{"compound": "trigonal Al3Ga5Se7Te", "space_group": "P3m1, trigonal", "system": "pressurized to 3 GPa", "method": "r²SCAN+D3(BJ)", "harmonic average of the effective mass of holes over crystal directions [mₑ]": 0.279}